Computed values

O$_{6}$PbSr$_{2}$Zr in C2/m, #12 / DFT-PBE / ⟨d⟩ from the Pb site to its 6 NNs: 2.188 Å
GeO$_{8}$Pb$_{2}$Si in Pm, #6 / DFT-PBEsol / ⟨d⟩ from the Pb site to its 6 NNs: 2.148 Å
HfO$_{6}$PbSr$_{2}$ in C2/m, #12 / DFT-PBE / ⟨d⟩ from the Pb site to its 6 NNs: 2.196 Å
PbSeSnTe in Cm, #8 / DFT-PBEsol / ⟨d⟩ from the Pb site to its 6 NNs: 3.113 Å
Pb$_{7}$Se$_{6}$Te in C2/m, #12 / DFT-PBEsol / ⟨d⟩ from the Pb site to its 6 NNs: 3.077 Å
CdO$_{7}$PbSi$_{2}$ in C2, #5 / DFT-PBEsol / ⟨d⟩ from the Pb site to its 6 NNs: 2.173 Å
PbHf2SiO8 in P2 / DFT-PBE / ⟨d⟩ from the Pb site to its 6 NNs: 2.171 Å
PbS$_{2}$Sn in P2$_{1}$/c, #14 / DFT (LDA) / ⟨d⟩ from the Pb site to its 6 NNs: 2.959 Å
Ge$_{4}$PbSe$_{2}$Te$_{3}$ in Cm, #8 / DFT-PBEsol / ⟨d⟩ from the Pb site to its 6 NNs: 3.187 Å